DFT results

monoclinic LuScPd in C2/m (species: H2 O2) was studied in r²SCAN, where its energy released on H2 uptake equals 2.14 eV per molecule, its gravimetric H2 uptake in the first step equals 0.31 %, its energy released on O2 uptake equals 12.79 eV per molecule and its gravimetric O2 uptake in the first step equals 1.6 %.
tetragonal Ni2Th13O24 in P4/mmm (species: H2 O2) was studied in r²SCAN, where its energy released on H2 uptake equals 1.12 eV per molecule, its gravimetric H2 uptake in the first step equals 0.06 %, its energy released on O2 uptake equals 11.40 eV per molecule and its gravimetric O2 uptake in the first step equals 0.9 %.